Simulation summary

1. C$_{8}$H$_{6}$IN$_{3}$ (#33): r²SCAN+rVV10 electrons per atom (filled shells, I 5p) 4.8, band centre from the valence band top (filled shells, I 5p) -1.78 eV
2. Ag6 Cl1 F7 (#146): r2SCAN meta-GGA field gradient Vzz (Cl) -6.00 ×10²¹ V/m², field gradient's asymmetry (Cl) 0.00, quadrupole coupling size (Cl) 11.9 MHz, highest NQR line (Cl) 5.93 MHz
3. Sr2NiBiN (P4/mmm): r2SCAN meta-GGA interband ε2 (3 eV) 9.7, interband ε2 (5 eV) 5.8
4. O9 Ta3 Y1 (#62): r2SCAN meta-GGA energy above hull 13 meV/atom, cohesive energy 7.42 eV/atom, density 8.51 g/cm³, formation energy with spin-orbit coupling -3.295 eV/atom
5. Au1 Ca2 Ga3 (#8): r2SCAN meta-GGA width of hyperbolic range 0.00 eV, mean interband ε2 from 800 to 2500 nm 27
6. Na2RaSn (Pmmn): r2SCAN meta-GGA states at the Fermi level 0.025 per eV per atom
7. C$_{16}$H$_{22}$N$_{2}$ (#2): HSE06 hybrid DFT calculated least direct gap 4.25 eV, calculated band gap with spin-orbit coupling 4.15 eV
8. Ga3 Sn1 Sr1 (#44), 119Sn nuclear gamma resonance (NGR) spectrum: r2SCAN meta-GGA isomer shift against CaSnO3 or SnO2 (Sn) 1.89 mm/s, quadrupole splitting (Sn) -0.27 mm/s, field gradient Vzz (Sn) 3.23 ×10²¹ V/m², field gradient's asymmetry (Sn) 0.14